Simulation summary

Ti5Ru4Ag (P4/mmm, no. 123) was studied in r²SCAN, where its average imaginary part of the interband relative permittivity (800–2500 nm) equals 30.
La2CuGa4Al3 (P-4m2, no. 115) was studied in r²SCAN, where its absolute value of the nuclear quadrupole coupling constant of copper equals 13.3 MHz and its highest pure quadrupole resonance frequency of copper equals 6.66 MHz.
Ba3Ag2In (Cmmm, no. 65) was studied in r²SCAN, where its plasma frequency ωp equals 3.32 eV, its rms Fermi velocity ⟨v_F²⟩^(1/2) equals 4.94 ×10⁵ m/s, its ρ0λ product equals 23.1 ×10⁻¹⁶ Ω m², its lowest Drude plasma frequency equals 2.66 eV, its highest plasma frequency ωp in any direction equals 3.82 eV and its ρλ product along the best axis equals 18.5 ×10⁻¹⁶ Ω m².
Within r²SCAN, PtCu2Ga2 (C2/m, no. 12) is found to have a hyperbolic window width of 0.00 eV and an average imaginary part of the interband relative permittivity (800–2500 nm) of 34.
Within r²SCAN, KGdMnTe3 (Cmcm, no. 63) is found to have a mean atomic spin moment of gadolinium including its induced spin density of 6.99 μ_B and a mean atomic spin moment of manganese including its induced spin density of 4.85 μ_B.
Bi2FeTiO6 (P1, no. 1) was studied in r2SCAN+U, where its second-order elastic constant C24 equals 23.5 GPa, its second-order elastic constant C25 equals -15.9 GPa, its second-order elastic constant C26 equals -10.0 GPa, its second-order elastic constant C34 equals 9.2 GPa, its second-order elastic constant C35 equals -13.1 GPa and its second-order elastic constant C36 equals -0.5 GPa.
TaCoIrAl (F-43m) was studied in r²SCAN, where its second-order elastic constant C11 equals 315 GPa, its second-order elastic constant C12 equals 196 GPa and its second-order elastic constant C44 equals 145 GPa.
Cs3NaOs2O8 (P-3m1, no. 164) was studied in HSE06, where its calculated Eg^dir equals 2.52 eV.